Simulation summary

With DFT (PBE), we obtain for orthorhombic Ni2AlAs (space group Pmn2_1, orthorhombic) (ε_biax = -0.8% in the (001) plane) a longest distance from Al to its first shell of neighbours of 2.796 Å and a strain normal to the (001) plane of 0.964 %. Calculations on orthorhombic ordered Ti3Al0.5In0.5C (space group Pmma, orthorhombic) (ε_biax = +1.5% in the (100) plane) with DFT (PBEsol) yield a longest distance from Al to its first shell of neighbours of 2.974 Å and a strain normal to the (100) plane of -0.867 %. Calculations on monoclinic Ga2AlBP4 (space group Pm, monoclinic) (ε_biax = -3% in the (001) plane) with DFT (PBEsol) yield a longest distance from Al to its first shell of neighbours of 2.333 Å and a strain normal to the (001) plane of 1.764 %. With DFT (PBE), we obtain for orthorhombic CuAlAsBr (space group I2_12_12_1, orthorhombic) (ε_biax = -1.6% in the (001) plane) a longest distance from Al to its first shell of neighbours of 2.529 Å and a strain normal to the (001) plane of 1.246 %. Calculations on AlTaO4 (space group Pbcn) (-2% biaxial strain in the (100) plane) with DFT (PBE) yield a longest distance from Al to its first shell of neighbours of 1.917 Å and a strain normal to the (100) plane of 1.842 %. With DFT (PBEsol), we obtain for orthorhombic La2YAl3O9 (space group Cmmm, orthorhombic) (ε_biax = +2.4% in the (001) plane) a longest distance from Al to its first shell of neighbours of 1.933 Å and a strain normal to the (001) plane of -1.564 %. With DFT (PBE), we obtain for orthorhombic SrAl2HfO6 (space group Imm2, orthorhombic) (ε_biax = +2% in the (100) plane) a longest distance from Al to its first shell of neighbours of 2.149 Å and a strain normal to the (100) plane of -1.124 %. Calculations on IrNi2Cu2Al5 (space group Cm) (-1% biaxial strain in the (001) plane) with DFT (PBE) yield a longest distance from Al to its first shell of neighbours of 3.103 Å and a strain normal to the (001) plane of 0.699 %.